DFT results

We ran DFT (r2SCAN) on CaCoOS (P63mc) and found that its mean atomic volume is 16.6 A^3/atom.

When MgMnO₂(OH)₂ (No. 15) is calculated with DFT (PBE), the mean atomic volume is 9.1 A^3/atom.